The (110) facet of MgW4Ir5 (space group P4/mmm, tetragonal) (film 3.9 angstroms in thickness) was studied in DFT-r2SCAN, where its surface energy equals 3.15 J/m². Within DFT-PBEsol, Pd3MnS4 (space group P42/m, tetragonal) is found to have an atomic volume of 17.0 Å³ per atom. Within DSH, a neutral fluorine vacancy (V_{F}) (3-fold site) in Ba2CuF6 (space group Cmce, orthorhombic) (supercell of 36 atoms) (remark: doubtful) is found to have a calculated max. energy gap near E_F of 3.123 eV. Within DFT-PBEsol, a copper-on-nickel substitution (Cu_{Ni}) in awaruite (Ni3Fe) (1/24 substitution) is found to have a near-Fermi-level density of states (DOS, window half-width ≈ 0.4 eV) of 0.882 states/eV per atom, a spin polarization near the Fermi level of -60.70 %, a net spin magnetic moment per cell of 36.93 μ_B and a largest atomic spin magnetic moment of 2.871 μ_B.